tetragonal CrTaO4 (chromium tantalum oxide) in I41md by DFT (r2SCAN) => cell length a 6.582 Å, cell length c 6.020 Å, ρ_calc 7.564 g/cm3, avg. NN distance r_NN 1.950 Å, mean Cr–neighbor distance (6 nearest neighbors) 1.993 Å